Computed values

crystal & symmetry & system & functional & remark & result \\
\hline
hexagonal niobium disilicide & P6$_{2}$22 & isolated [10$\bar{1}$0] nanowire with a diameter of 0.45 nm, made, 9 atoms per repeat, as Nb3Si6 & RPBE on rescaled r2SCAN geometries & partly reconstructed from the ideal cut & DOS at E$_{F}$ 0.482 states/(eV atom) \\
gaseous Y(MeCp) & - & name: (methylcyclopentadienyl)yttrium & ωB97M-V//ωB97X-D3(BJ) & a ground state's spin is unsure & energy change of the cation on relaxation from the neutral geometry -0.05 eV; E(anion, optimized) − E(anion, neutral geometry) -0.02 eV \\
amorphous In-Ga-Zn oxide (In:Ga:Zn = 2:1:2) & - & metal with a share of the trapped electrons at an O vacancy holding one H (charge -1; with two electrons trapped on metals) & LAK ΔSCF on r2SCAN geometries & not checked against measurements; a learned potential made the glass; most sites may ionize in a larger cell; some sites aren't minima in HSE06; some sites include a lasting rearrangement of the glass; most sites are probably less stable than at charge +1 & 1σ spread of the Ga 2p core-level binding-energy shift over 5 sites where that atom is Ga 0.10 eV \\
amorphous InGaZnO$_{4}$ & - & O atom (bonded to 3 Ga and 1 Zn; to 2 Ga and 1 Zn without the defect; 2.57 Å from the defect) at an O vacancy holding one H (charge +1; as H on metal; the missing O was bonded to 1 Ga and 2 Zn; nearest metals Zn at 1.9 Å, Zn at 2.1 Å, Ga at 2.1 Å, Zn at 2.8 Å and In at 3.3 Å) & HSE06 on r2SCAN geometries & such values missed their lab check; a learned potential made the glass; includes a lasting rearrangement of the glass & oxygen-17 quadrupolar coupling C_Q 2.68 MHz \\